Simulation summary

FeTiO3 (P1) by hybrid DFT (HSE06) -> bandgap calculated with the HSE06 hybrid functional 1.79 eV
EuF2 (Fm-3m) by hybrid DFT (HSE06) -> bandgap calculated with the HSE06 hybrid functional 2.45 eV
CsCoFeO4 (P2221) by hybrid DFT (HSE06) -> bandgap calculated with the HSE06 hybrid functional 2.72 eV
O'3-NaNiO2 by hybrid DFT (HSE06) -> bandgap calculated with the HSE06 hybrid functional 1.96 eV
Co3Fe9O16 (P-4m2) by hybrid DFT (HSE06) -> bandgap calculated with the HSE06 hybrid functional 0.75 eV
Cs2NiO3 (Cmcm) by hybrid DFT (HSE06) -> bandgap calculated with the HSE06 hybrid functional 1.77 eV
LiBa2OsO6 (Fm-3m) by hybrid DFT (HSE06) -> bandgap calculated with the HSE06 hybrid functional 1.06 eV
CaCu2MnO6 (C2/m) by hybrid DFT (HSE06) -> bandgap calculated with the HSE06 hybrid functional 2.65 eV
V2O2N (C2/c) by hybrid DFT (HSE06) -> bandgap calculated with the HSE06 hybrid functional 0.94 eV
Na3CuFe2O6 (P-3m1) by hybrid DFT (HSE06) -> bandgap calculated with the HSE06 hybrid functional 1.92 eV
CrVTe2I (Pnma) by hybrid DFT (HSE06) -> bandgap calculated with the HSE06 hybrid functional 0.64 eV
V3O5 (Cmc21) by hybrid DFT (HSE06) -> bandgap calculated with the HSE06 hybrid functional 1.71 eV [measured: V3O5 (semiconducting low-temperature phase, P2/c): optical gap 0.62 eV (single crystal, 296 K, direct-transition plot, approximate, reflectance)]
NiMn6Cl14 (P-3) by hybrid DFT (HSE06) -> bandgap calculated with the HSE06 hybrid functional 3.41 eV
FeO2 (P-31m) by hybrid DFT (HSE06) -> bandgap calculated with the HSE06 hybrid functional 1.21 eV
Cs4Ni3PdO8 (Amm2) by hybrid DFT (HSE06) -> bandgap calculated with the HSE06 hybrid functional 1.76 eV
CdPd2F6 (P21212) by hybrid DFT (HSE06) -> bandgap calculated with the HSE06 hybrid functional 3.58 eV
Mn4TaS8 (R3m) by hybrid DFT (HSE06) -> bandgap calculated with the HSE06 hybrid functional 0.00 eV
FeCrF6 (R-3) by hybrid DFT (HSE06) -> bandgap calculated with the HSE06 hybrid functional 3.84 eV
Rb2Sr2Ir2O9 (P-3m1) by hybrid DFT (HSE06) -> bandgap calculated with the HSE06 hybrid functional 1.82 eV
Ag3NiF6 (Pmma) by hybrid DFT (HSE06) -> bandgap calculated with the HSE06 hybrid functional 2.11 eV
SrCoN (P42/mmc) by hybrid DFT (HSE06) -> bandgap calculated with the HSE06 hybrid functional 0.62 eV
MnVO3 (Cmcm) by hybrid DFT (HSE06) -> bandgap calculated with the HSE06 hybrid functional 3.34 eV
Ba2FeO4 (Cmce) by hybrid DFT (HSE06) -> bandgap calculated with the HSE06 hybrid functional 2.05 eV
Cd3Mn2O5 (R-3m) by hybrid DFT (HSE06) -> bandgap calculated with the HSE06 hybrid functional 0.67 eV
KCr3V2S8 (C2/m) by hybrid DFT (HSE06) -> bandgap calculated with the HSE06 hybrid functional 1.45 eV
CuMn2Se3 (Cmc21) by hybrid DFT (HSE06) -> bandgap calculated with the HSE06 hybrid functional 0.00 eV
fluorite-type EuCl2 by hybrid DFT (HSE06) -> bandgap calculated with the HSE06 hybrid functional 3.60 eV
CoSeO3·H2O (P-1) by hybrid DFT (HSE06) -> bandgap calculated with the HSE06 hybrid functional 4.91 eV
MnPt(CN)2 (C2/m) by hybrid DFT (HSE06) -> bandgap calculated with the HSE06 hybrid functional 0.00 eV
MnZrO3 (R3c) by hybrid DFT (HSE06) -> bandgap calculated with the HSE06 hybrid functional 4.59 eV
Li5Fe4O9 (C2/m) by hybrid DFT (HSE06) -> bandgap calculated with the HSE06 hybrid functional 2.11 eV
Eu3SnI8 (P1) by hybrid DFT (HSE06) -> bandgap calculated with the HSE06 hybrid functional 2.84 eV